r2SCAN meta-GGA predicts that Ta5RuRh4 [P4/mmm] has an average interband dielectric loss factor ε″ over the 800–2500 nm band of 26.
r2SCAN meta-GGA predicts that Ti5VCo4 [No. 123] has an average interband dielectric loss factor ε″ over the 800–2500 nm band of 30.
r2SCAN meta-GGA gives Hf2TaBi [No. 123] an average interband dielectric loss factor ε″ over the 800–2500 nm band of 28.
r2SCAN meta-GGA predicts that Zr4GeP [No. 124] has an average interband dielectric loss factor ε″ over the 800–2500 nm band of 34.
r2SCAN meta-GGA gives CoZnGe [No. 131] an average interband dielectric loss factor ε″ over the 800–2500 nm band of 11.
r²SCAN+rVV10 gives Sc2BiTe [No. 57] an average interband dielectric loss factor ε″ over the 800–2500 nm band of 9.8.
r2SCAN meta-GGA predicts that Ta6NiRh5 [No. 71] has an average interband dielectric loss factor ε″ over the 800–2500 nm band of 30.
r2SCAN meta-GGA predicts that ScZr5Ru4 [No. 123] has an average interband dielectric loss factor ε″ over the 800–2500 nm band of 39.
r2SCAN meta-GGA predicts that Au5Al [C2/m] has an average interband dielectric loss factor ε″ over the 800–2500 nm band of 37.
r2SCAN meta-GGA gives Y2Ir2Ga3 [No. 12] an average interband dielectric loss factor ε″ over the 800–2500 nm band of 29.
r2SCAN meta-GGA gives Ni2Sc3B2N3 [No. 139] an average interband dielectric loss factor ε″ over the 800–2500 nm band of 11.
r2SCAN meta-GGA gives HfRhPdCu [No. 47] an average interband dielectric loss factor ε″ over the 800–2500 nm band of 12.
r2SCAN meta-GGA predicts that V2Fe3Ge [No. 194] has an average interband dielectric loss factor ε″ over the 800–2500 nm band of 44.
r2SCAN meta-GGA gives WMo [No. 65] an average interband dielectric loss factor ε″ over the 800–2500 nm band of 20.
r2SCAN meta-GGA predicts that ScNbCo2 [P4/mmm] has an average interband dielectric loss factor ε″ over the 800–2500 nm band of 20.
r2SCAN meta-GGA gives LaMnRu [No. 74] an average interband dielectric loss factor ε″ over the 800–2500 nm band of 44.
r2SCAN meta-GGA gives TiNiPtGa [No. 119] an average interband dielectric loss factor ε″ over the 800–2500 nm band of 35.
r2SCAN meta-GGA gives La8C3NCl4 [No. 166] an average interband dielectric loss factor ε″ over the 800–2500 nm band of 10.
r2SCAN meta-GGA predicts that TiNbP [No. 62] has an average interband dielectric loss factor ε″ over the 800–2500 nm band of 37.
r2SCAN meta-GGA predicts that Sr2AuO3 [Immm] has an average interband dielectric loss factor ε″ over the 800–2500 nm band of 0.00.
r2SCAN meta-GGA gives Pt15AgZn4 [No. 123] an average interband dielectric loss factor ε″ over the 800–2500 nm band of 49.
r2SCAN meta-GGA gives Zr4AgAuC2 [Amm2] an average interband dielectric loss factor ε″ over the 800–2500 nm band of 30.
r2SCAN meta-GGA predicts that TaV3Ru4 [No. 166] has an average interband dielectric loss factor ε″ over the 800–2500 nm band of 52.
r2SCAN meta-GGA predicts that LaPtAuSn2 [No. 129] has an average interband dielectric loss factor ε″ over the 800–2500 nm band of 21.